Crystal  Space group  System  Functional  Remark  Result
C  -  K migration by the interstitial mechanism, diamond-cubic, charge +1  DFT-r2SCAN  -  migration barrier (in all three dimensions) 2.43 eV
SrMgSbF  P4/nmm  Sb vacancy, in the growth that favours it most  r2SCAN with HSE06 band edges  -  formation energy with Fermi level at valence band top (charge +2) -0.05 eV; formation energy with Fermi level at valence band top (charge +1) 0.16 eV; formation energy with Fermi level at valence band top (charge 0) 1.62 eV; formation energy with Fermi level at valence band top (charge -1) 3.42 eV; formation energy with Fermi level at valence band top (charge -2) 5.68 eV
BiCuW2O8  P-1  N on O's site, site 2i at 0.46 0.3 0.52, in the growth that favours it most  r2SCAN with HSE06 band edges  further charges may be stable  formation energy with Fermi level in mid gap 2.41 eV
LaZnGa(0001) slab  P6_3/mmc  terminated by ZnGa over La  DFT-r2SCAN  -  work function 4.37 eV
CeBS3(110) slab  Pna2_1  terminated by B over 2 S  DFT-r2SCAN  -  highest filled level of the slab below the vacuum 5.30 eV; tensile surface stress averaged over directions 0.4 N/m
Pb2SmAl3O8  Pn-3m  self-localized hole  DFT-r2SCAN  The perfect crystal gains by a distortion that a defect or a carrier set off in another calculation, so it is probably unstable at 0 K, and these numbers are for the undistorted form  trapping energy 0.58 eV; level above valence band 1.56 eV; distortion energy 0.98 eV; hopping barrier 0.22 eV
Sr6HfO8(210) slab  Fm-3m  terminated by O over Sr4O2, from the bulk band edges  DFT-HSE06  -  ionization potential 4.79 eV
Ca5Ge3O11  P-1  O vacancy, site 2i at 0.29 0.99 0.1, in the growth that favours it most  r2SCAN with HSE06 band edges  further charges may be stable  formation energy with Fermi level in mid gap 0.90 eV
BaSe2O5  P21/c  (010) surface, ending in O over Ba  DFT-r2SCAN  -  surface energy 0.46 J/m²
ordered Cd0.25Zn0.75O(010) slab  Pmn2_1  terminated by Zn2O2 over O  DFT-r2SCAN  -  filled surface states above valence top 0.39 eV; tensile surface stress averaged over directions -1.5 N/m
Mn3V(PO4)6(01-12) slab  R3  terminated by a half-occupied layer of O over O  DFT-r2SCAN  -  work function 8.05 eV
monoclinic HfO2  -  Mg dopant on a Hf site adjacent to a W dopant on a Hf site  PBE0  -  binding energy (positive if they attract) (Mg_Hf(-2) + W_Hf(+2) → Mg_Hf–W_Hf(0)) 1.20 eV; binding energy (positive if they attract) (Mg_Hf(-2) + W_Hf(+1) → Mg_Hf–W_Hf(-1)) 0.69 eV; binding energy (positive if they attract) (Mg_Hf(-2) + W_Hf(0) → Mg_Hf–W_Hf(-2)) 0.15 eV; binding energy (positive if they attract) (Mg_Hf(-2) + W_Hf(-1) → Mg_Hf–W_Hf(-3)) -0.29 eV
h-BN  P6_3/mmc  B antisite on the N site adjacent to a C dopant on a N site  DFT-r2SCAN  -  transition level above valence band (+1/0) 1.35 eV; transition level above valence band (0/-1) 2.57 eV; transition level above valence band (-1/-2) 4.08 eV
AgNi(SO4)2  R-3  (10-14) surface, ending in O over O and O, from the bulk band edges  DFT-r2SCAN  -  electron affinity 7.59 eV
MgGeTeO6  P-31c  Mg antisite on the Ge site  r2SCAN with HSE06 band edges  -  emission width at 300 K (electron capture at charge -1) 0.73 eV
ordered Sc2Te0.5Se0.5(001) slab  P2_1/m  terminated by Te over Sc  DFT-r2SCAN  -  surface energy 0.87 J/m²
cristobalite-like GeSe2  I-42d  neutral Ge vacancy, Ge-rich  r2SCAN+rVV10  -  change of net moment 0.0 μB
Mg6Bi2PN(111) slab  Fm-3m  terminated by a half-occupied layer of P over Bi, from the bulk band edges  DFT-HSE06  -  ionization potential 5.60 eV
BaCaSiS4(10-1) slab  P2_1/m  terminated by Ca over 3 S, from the bulk band edges  r2SCAN+rVV10  -  electron affinity 1.84 eV
Sr2CuGe2O7(110) slab  P-42_1m  terminated by GeO over 2 O, from the bulk band edges  DFT-r2SCAN  -  electron affinity 4.52 eV
Ba5SnTe6  C2/m  Ba vacancy, site 2a at 0 0 0  r2SCAN+rVV10 with HSE06 band edges  further charges may be stable  transition level above valence band (+2/-1) 0.51 eV; transition level below conduction band (+2/-1) 1.79 eV; transition level above valence band (-1/-2) 0.58 eV; transition level below conduction band (-1/-2) 1.72 eV
YZnAl(10-10) slab  P6_3/mmc  terminated by ZnAl over 2 Y  DFT-r2SCAN  -  tensile surface stress averaged over directions 2.0 N/m
Ca2InRhO6(010) slab  P2_1/c  terminated by O over O and Ca, from the bulk band edges  DFT-r2SCAN  -  ionization potential 5.69 eV
Cu2ZnGeTe4  I-4  Cu vacancy, site 2a at 0 0 0, in the growth that favours it most  r2SCAN+rVV10 with HSE06 band edges  -  formation energy with Fermi level in mid gap 0.02 eV